First-principles data

isolated Cu adatom on Cu(111) with 0.25 ML N | RPBE (remark: the same calculation in r2SCAN+rVV10 missed its lab check on metal adatoms; the added element's arrangement is assumed) | energy change on adsorbing an isolated atom on the surface (negative if bound): -3.049 eV